compound; space group; case; functional; remark; result; observed
Hf₂Ir₂Zn; P4/mbm; -; DFT-LDA; doubtful: it includes the strain energy of another functional's geometry; formation energy -0.63 eV per atom; -
CoNi2Hg; P4/mmm; on the lattice of CoNi2Zn; DFT (PBEsol); -; "elastic constant C12 239.3 GPa; elastic constant C13 314.2 GPa; elastic constant C33 402.9 GPa; elastic constant C44 139.1 GPa; largest spin moment on one atom 1.581 μB; Poisson's ratio (Hill average) 0.363"; -
Ir2CoPt; P4mm; spins 90° spiral; r2SCAN meta-GGA; -; net magnetic moment 0.00 μB per atom; -
Fe₄Ag₃Pt₂; Imm2; -; EAM (force field); -; volume 13.8 Å³ per atom; -
scheelite LuNbO₄; I4₁/a; (001) biaxial strain, ε = +1.6%; SevenNet-l3i5 (machine-learned potential); -; volume 12.4 Å³ per atom; -
Cu₂ZnHfSe₃Te; Cm; -; HSE06 hybrid DFT; -; theoretical band gap 1.40 eV; -
Ru₂IrO₆; P3̄m1; (0001) biaxial strain, ε = -1.6%; r2SCAN meta-GGA; -; volume 9.3 Å³ per atom; -
AuSn; P4/mmm; -; DFT-LDA; -; "density of states within about 0.2 eV of the Fermi level 0.431 states/eV per atom; mean Fermi velocity 11.85 10⁵ m/s"; -
Ti3NbCu2; P4/mmm; -; DFT (PBEsol); -; "density 6.733 g/cm³; mean distance to the nearest neighbour 2.675 Å; lattice constant a 3.154 Å; lattice constant c 9.013 Å; mean distance from the Nb site to its 8 nearest neighbours 2.726 Å"; -
Ni₃ZnO₇; R3̄; (0001) biaxial strain, ε = +1%; r2SCAN meta-GGA; doubtful; hole mass (harmonic mean over directions) 5.273 m_e; -
Ti₃NiS₆; R3̄; (0001) biaxial strain, ε = -0.8%; GFN1-xTB (tight binding); doubtful: it relaxed to a cell whose proportions differ from the given one's by over 8%; theoretical band gap 0.02 eV; unstrained Ni0.3333TiS2 (alloy): band gap = 0 eV (a metal, no gap)
CN₆O; Pnma; (001) biaxial strain, ε = +1.5%; rev-vdW-DF2; doubtful; mean electron effective mass 3.29 electron masses; -
Ag₈CuIn₃; P3m1; -; DFT (PBEsol); without LO-TO splitting; highest zone-center phonon frequency 211 cm⁻¹; -
Ag₈Al; I4/mmm; -; PET-OMat-S (machine-learned potential); -; bulk modulus 89 GPa; -
AlBNP; P3m1; -; optB86b-vdW; -; density of states within about 0.4 eV of the Fermi level 0.150 states/eV per atom; -
Mo₃PtS₄Te₄; R3m; -; MACE-MPA-0 (machine-learned potential); -; bulk modulus 54 GPa; -